Calculated properties

Calculations on beta-gallium(II) selenide [P6$_3$/mmc] with HSE06+D3 yield a softest optical mode frequency at q = 0 (negative if unstable) of 12.57 cm-1.

With HSE06, we obtain for monoclinic Ba$_2$O$_6$PbPt$_2$Sr [Cm] a softest optical mode frequency at q = 0 (negative if unstable) of 23.39 cm-1.